Crystal & Space group & Case & Functional & Result \\
\hline
Sc2TiNbGe2 & P-4m2 & +3% biaxial strain in the (001) plane, other dimensions held & r²SCAN & average DOS within approximately ±0.2 eV of the Fermi level 0.654 states/eV per atom; elastic strain energy 24.64 meV atom⁻¹; mean in-plane stress (negative in compression) 6.997 GPa \\
Ni3B2 & P4/mbm & at 6 GPa & GGA-PBEsol & average DOS within approximately ±0.2 eV of the Fermi level 0.631 states/eV per atom \\